First-principles data

scalar-relativistic r2SCAN run on isolated neutral F–Ca diatomic system, lowest state identified, spin-unrestricted SCF finished: ⟨S**2⟩ at r = 1.5 Å = 0.75, ⟨S**2⟩ at r = 1.6 Å = 0.75
scalar-relativistic r2SCAN run on isolated neutral F–Al diatomic system, lowest state identified, spin-unrestricted SCF finished: ⟨S**2⟩ at r = 1.4 Å = 0.00
scalar-relativistic r2SCAN run on isolated neutral Cl–Tl diatomic system, lowest state identified, spin-unrestricted SCF finished: ⟨S**2⟩ at r = 1.3 Å = 0.00, ⟨S**2⟩ at r = 1.4 Å = 0.00, ⟨S**2⟩ at r = 1.5 Å = 0.00, ⟨S**2⟩ at r = 1.6 Å = 0.00, ⟨S**2⟩ at r = 1.8 Å = 0.00, ⟨S**2⟩ at r = 2 Å = 0.00
scalar-relativistic r2SCAN run on an isolated pair of neutral Na and Cu atoms, lowest electronic state found, spin-unrestricted finished: ⟨S**2⟩ at r = 0.15 Å = 2.00, ⟨S**2⟩ at r = 0.2 Å = 2.00, ⟨S**2⟩ at r = 0.25 Å = 2.01, ⟨S**2⟩ at r = 0.3 Å = 0.00, ⟨S**2⟩ at r = 0.35 Å = 0.00, ⟨S**2⟩ at r = 0.4 Å = 0.00
scalar-relativistic r2SCAN run on an isolated pair of neutral Co and Pt atoms, lowest electronic state found, spin-unrestricted finished: ⟨S**2⟩ at r = 1.4 Å = 3.76, ⟨S**2⟩ at r = 1.5 Å = 3.77, ⟨S**2⟩ at r = 1.6 Å = 3.77, ⟨S**2⟩ at r = 1.8 Å = 3.78, ⟨S**2⟩ at r = 2 Å = 3.79
scalar-relativistic r2SCAN run on an isolated pair of neutral Mg and K atoms, lowest electronic state found, spin-unrestricted finished: ⟨S**2⟩ at r = 2.6 Å = 0.77, ⟨S**2⟩ at r = 2.8 Å = 0.77, ⟨S**2⟩ at r = 3 Å = 0.77, ⟨S**2⟩ at r = 3.25 Å = 0.77, ⟨S**2⟩ at r = 3.5 Å = 0.77
scalar-relativistic r2SCAN run on isolated neutral Be–Sr diatomic system, lowest state identified, spin-unrestricted SCF finished: ⟨S**2⟩ at r = 0.35 Å = 2.01, ⟨S**2⟩ at r = 0.4 Å = 2.01, ⟨S**2⟩ at r = 0.45 Å = 2.01, ⟨S**2⟩ at r = 0.5 Å = 2.01, ⟨S**2⟩ at r = 0.6 Å = 2.01, ⟨S**2⟩ at r = 0.7 Å = 2.02
scalar-relativistic r2SCAN run on isolated neutral He–I diatomic system, lowest state identified, spin-unrestricted SCF finished: ⟨S**2⟩ at r = 0.1 Å = 0.75, ⟨S**2⟩ at r = 0.125 Å = 0.75, ⟨S**2⟩ at r = 0.15 Å = 0.75, ⟨S**2⟩ at r = 0.2 Å = 0.75, ⟨S**2⟩ at r = 0.25 Å = 0.75, ⟨S**2⟩ at r = 0.3 Å = 0.75
scalar-relativistic r2SCAN run on an isolated pair of neutral Nb and Sn atoms, lowest electronic state found, spin-unrestricted finished: ⟨S**2⟩ at r = 0.35 Å = 3.76, ⟨S**2⟩ at r = 0.4 Å = 3.77, ⟨S**2⟩ at r = 0.45 Å = 3.78, ⟨S**2⟩ at r = 0.5 Å = 15.77, ⟨S**2⟩ at r = 0.6 Å = 0.78, ⟨S**2⟩ at r = 0.7 Å = 0.77
scalar-relativistic r2SCAN run on isolated neutral Li–F diatomic system, lowest state identified, spin-unrestricted SCF finished: ⟨S**2⟩ at r = 0.05 Å = 0.00, ⟨S**2⟩ at r = 0.07 Å = 0.08, ⟨S**2⟩ at r = 0.1 Å = 0.34, ⟨S**2⟩ at r = 0.125 Å = 0.40, ⟨S**2⟩ at r = 0.15 Å = 0.28, ⟨S**2⟩ at r = 0.2 Å = 0.00
scalar-relativistic r2SCAN run on an isolated pair of neutral Li and Ge atoms, lowest electronic state found, spin-unrestricted finished: ⟨S**2⟩ at r = 0.7 Å = 0.76, ⟨S**2⟩ at r = 0.8 Å = 0.76, ⟨S**2⟩ at r = 0.9 Å = 0.76, ⟨S**2⟩ at r = 1 Å = 0.76, ⟨S**2⟩ at r = 1.1 Å = 0.76, ⟨S**2⟩ at r = 1.2 Å = 0.76
scalar-relativistic r2SCAN run on isolated neutral Ga–Ag diatomic system, lowest state identified, spin-unrestricted SCF finished: ⟨S**2⟩ at r = 2.2 Å = 0.00
scalar-relativistic r2SCAN run on isolated neutral H–C diatomic system, lowest state identified, spin-unrestricted SCF finished: ⟨S**2⟩ at r = 0.05 Å = 3.76, ⟨S**2⟩ at r = 0.07 Å = 3.76, ⟨S**2⟩ at r = 0.1 Å = 3.76, ⟨S**2⟩ at r = 0.125 Å = 3.76, ⟨S**2⟩ at r = 0.15 Å = 3.76, ⟨S**2⟩ at r = 0.2 Å = 3.75
scalar-relativistic r2SCAN run on an isolated pair of neutral C and Cl atoms, lowest electronic state found, spin-unrestricted finished: ⟨S**2⟩ at r = 1.4 Å = 0.76
scalar-relativistic r2SCAN run on isolated neutral He–Pb diatomic system, lowest state identified, spin-unrestricted SCF finished: ⟨S**2⟩ at r = 0.35 Å = 2.01, ⟨S**2⟩ at r = 0.4 Å = 2.01, ⟨S**2⟩ at r = 0.45 Å = 2.01, ⟨S**2⟩ at r = 0.5 Å = 2.01, ⟨S**2⟩ at r = 0.6 Å = 2.01, ⟨S**2⟩ at r = 0.7 Å = 2.01
scalar-relativistic r2SCAN run on isolated neutral V–Br diatomic system, lowest state identified, spin-unrestricted SCF finished: ⟨S**2⟩ at r = 0.6 Å = 0.00, ⟨S**2⟩ at r = 0.7 Å = 2.00, ⟨S**2⟩ at r = 0.8 Å = 2.01, ⟨S**2⟩ at r = 0.9 Å = 2.01, ⟨S**2⟩ at r = 1 Å = 6.01, ⟨S**2⟩ at r = 1.1 Å = 12.01
scalar-relativistic r2SCAN run on isolated neutral Ru–Ag diatomic system, lowest state identified, spin-unrestricted SCF finished: ⟨S**2⟩ at r = 0.35 Å = 8.76, ⟨S**2⟩ at r = 0.4 Å = 3.77, ⟨S**2⟩ at r = 0.45 Å = 3.78, ⟨S**2⟩ at r = 0.5 Å = 2.38, ⟨S**2⟩ at r = 0.6 Å = 1.02, ⟨S**2⟩ at r = 0.7 Å = 3.76
scalar-relativistic r2SCAN run on an isolated pair of neutral H and O atoms, lowest electronic state found, spin-unrestricted finished: ⟨S**2⟩ at r = 0.25 Å = 0.75, ⟨S**2⟩ at r = 0.3 Å = 0.75, ⟨S**2⟩ at r = 0.35 Å = 0.75, ⟨S**2⟩ at r = 0.4 Å = 0.75, ⟨S**2⟩ at r = 0.45 Å = 0.75, ⟨S**2⟩ at r = 0.5 Å = 0.75
scalar-relativistic r2SCAN run on isolated neutral Br–Nb diatomic system, lowest state identified, spin-unrestricted SCF finished: ⟨S**2⟩ at r = 1.3 Å = 1.01, ⟨S**2⟩ at r = 1.4 Å = 1.01, ⟨S**2⟩ at r = 1.5 Å = 1.01, ⟨S**2⟩ at r = 1.6 Å = 1.01, ⟨S**2⟩ at r = 1.8 Å = 6.01, ⟨S**2⟩ at r = 2 Å = 6.01
scalar-relativistic r2SCAN run on isolated neutral Sc–Ti diatomic system, lowest state identified, spin-unrestricted SCF finished: ⟨S**2⟩ at r = 0.2 Å = 0.75, ⟨S**2⟩ at r = 0.25 Å = 0.78, ⟨S**2⟩ at r = 0.3 Å = 0.77, ⟨S**2⟩ at r = 0.35 Å = 0.78, ⟨S**2⟩ at r = 0.4 Å = 0.75, ⟨S**2⟩ at r = 0.45 Å = 0.75
scalar-relativistic r2SCAN run on an isolated pair of neutral S and Y atoms, lowest electronic state found, spin-unrestricted finished: ⟨S**2⟩ at r = 0.5 Å = 0.75, ⟨S**2⟩ at r = 0.6 Å = 0.75, ⟨S**2⟩ at r = 0.7 Å = 0.75, ⟨S**2⟩ at r = 0.8 Å = 0.75, ⟨S**2⟩ at r = 0.9 Å = 0.75, ⟨S**2⟩ at r = 1 Å = 3.75
scalar-relativistic r2SCAN run on isolated neutral Al–V diatomic system, lowest state identified, spin-unrestricted SCF finished: ⟨S**2⟩ at r = 1 Å = 2.69, ⟨S**2⟩ at r = 1.1 Å = 2.24, ⟨S**2⟩ at r = 1.2 Å = 2.13, ⟨S**2⟩ at r = 1.3 Å = 2.03, ⟨S**2⟩ at r = 1.4 Å = 2.04, ⟨S**2⟩ at r = 1.5 Å = 2.11
scalar-relativistic r2SCAN run on isolated neutral Sr–Au diatomic system, lowest state identified, spin-unrestricted SCF finished: ⟨S**2⟩ at r = 2.4 Å = 0.75
scalar-relativistic r2SCAN run on pair of neutral Ni atoms in vacuum, lowest state identified, spin-unrestricted SCF finished: ⟨S**2⟩ at r = 1.2 Å = 2.02, ⟨S**2⟩ at r = 1.3 Å = 2.02, ⟨S**2⟩ at r = 1.4 Å = 2.02, ⟨S**2⟩ at r = 1.5 Å = 2.02, ⟨S**2⟩ at r = 1.6 Å = 2.02, ⟨S**2⟩ at r = 1.8 Å = 2.04
scalar-relativistic r2SCAN run on isolated neutral Ge–Sn diatomic system, lowest state identified, spin-unrestricted SCF finished: ⟨S**2⟩ at r = 0.3 Å = 0.00, ⟨S**2⟩ at r = 0.35 Å = 2.00, ⟨S**2⟩ at r = 0.4 Å = 1.00, ⟨S**2⟩ at r = 0.45 Å = 2.01, ⟨S**2⟩ at r = 0.5 Å = 2.01, ⟨S**2⟩ at r = 0.6 Å = 0.55
scalar-relativistic r2SCAN run on an isolated pair of neutral Ni and Ba atoms, lowest electronic state found, spin-unrestricted finished: ⟨S**2⟩ at r = 1.3 Å = 0.00, ⟨S**2⟩ at r = 1.4 Å = 0.00, ⟨S**2⟩ at r = 1.5 Å = 0.00, ⟨S**2⟩ at r = 1.6 Å = 0.00, ⟨S**2⟩ at r = 1.8 Å = 0.00, ⟨S**2⟩ at r = 2 Å = 0.00
scalar-relativistic r2SCAN run on pair of neutral Y atoms in vacuum, lowest state identified, spin-unrestricted SCF finished: ⟨S**2⟩ at r = 0.7 Å = 2.00, ⟨S**2⟩ at r = 0.8 Å = 2.01, ⟨S**2⟩ at r = 0.9 Å = 2.01, ⟨S**2⟩ at r = 1 Å = 2.01, ⟨S**2⟩ at r = 1.1 Å = 0.00, ⟨S**2⟩ at r = 1.2 Å = 6.01
scalar-relativistic r2SCAN run on an isolated pair of neutral Se and Nb atoms, lowest electronic state found, spin-unrestricted finished: ⟨S**2⟩ at r = 0.3 Å = 0.75, ⟨S**2⟩ at r = 0.35 Å = 0.75, ⟨S**2⟩ at r = 0.4 Å = 0.75, ⟨S**2⟩ at r = 0.45 Å = 3.75, ⟨S**2⟩ at r = 0.5 Å = 0.75, ⟨S**2⟩ at r = 0.6 Å = 0.75
scalar-relativistic r2SCAN run on isolated neutral He–Tc diatomic system, lowest state identified, spin-unrestricted SCF finished: ⟨S**2⟩ at r = 0.7 Å = 3.76, ⟨S**2⟩ at r = 0.8 Å = 3.76, ⟨S**2⟩ at r = 0.9 Å = 3.76, ⟨S**2⟩ at r = 1 Å = 3.75, ⟨S**2⟩ at r = 1.1 Å = 3.75, ⟨S**2⟩ at r = 1.2 Å = 3.75
scalar-relativistic r2SCAN run on isolated neutral V–Cd diatomic system, lowest state identified, spin-unrestricted SCF finished: ⟨S**2⟩ at r = 2 Å = 8.76, ⟨S**2⟩ at r = 2.2 Å = 8.76, ⟨S**2⟩ at r = 2.4 Å = 8.76, ⟨S**2⟩ at r = 2.6 Å = 8.76
scalar-relativistic r2SCAN run on isolated neutral Ar–Mo diatomic system, lowest state identified, spin-unrestricted SCF finished: ⟨S**2⟩ at r = 2 Å = 12, ⟨S**2⟩ at r = 2.2 Å = 12, ⟨S**2⟩ at r = 2.4 Å = 12, ⟨S**2⟩ at r = 2.6 Å = 12, ⟨S**2⟩ at r = 2.8 Å = 12, ⟨S**2⟩ at r = 3 Å = 12
scalar-relativistic r2SCAN run on an isolated pair of neutral P and Ca atoms, lowest electronic state found, spin-unrestricted finished: ⟨S**2⟩ at r = 0.45 Å = 0.75, ⟨S**2⟩ at r = 0.5 Å = 0.75, ⟨S**2⟩ at r = 0.6 Å = 0.76, ⟨S**2⟩ at r = 0.7 Å = 0.76, ⟨S**2⟩ at r = 0.8 Å = 8.78, ⟨S**2⟩ at r = 0.9 Å = 0.77